First-principles data

r2SCAN+rVV10 predicts that K2Cu2Cl7 (P-1) has a zz component of the K electric-field-gradient tensor in its principal axis system of -1.41 ×10²¹ V/m², an EFG asymmetry parameter η at the K site of 0.53, a K quadrupolar coupling magnitude of 2.06 MHz, a highest NQR transition frequency for K of 1.08 MHz, a zz component of the Cu electric-field-gradient tensor in its principal axis system of -12.5 ×10²¹ V/m² and an EFG asymmetry parameter η at the Cu site of 0.02.
r2SCAN+rVV10 predicts that tetragonal Rb$_2$TeI$_4$ (I4/mmm, No. 139) has a zz component of the I electric-field-gradient tensor in its principal axis system of 49.5 ×10²¹ V/m², an EFG asymmetry parameter η at the I site of 0.14, an I quadrupolar coupling magnitude of 823 MHz and a highest NQR transition frequency for I of 246 MHz.
r2SCAN meta-GGA predicts that tetragonal Mg$_2$Ag$_6$Zn (P4$_2$/mnm, No. 136) has a zz component of the Mg electric-field-gradient tensor in its principal axis system of -0.10 ×10²¹ V/m², an EFG asymmetry parameter η at the Mg site of 0.78, a Mg quadrupolar coupling magnitude of 0.476 MHz, a highest NQR transition frequency for Mg of 0.131 MHz, a zz component of the Zn electric-field-gradient tensor in its principal axis system of 1.56 ×10²¹ V/m² and an EFG asymmetry parameter η at the Zn site of 0.14.
r2SCAN meta-GGA gives orthorhombic BaZnOS (barium zinc oxysulfide) (Cmcm, No. 63) a zz component of the Ba electric-field-gradient tensor in its principal axis system of -5.13 ×10²¹ V/m², an EFG asymmetry parameter η at the Ba site of 0.95, a Ba quadrupolar coupling magnitude of 29.3 MHz, a highest NQR transition frequency for Ba of 16.7 MHz, a zz component of the Zn electric-field-gradient tensor in its principal axis system of -0.66 ×10²¹ V/m² and an EFG asymmetry parameter η at the Zn site of 0.28.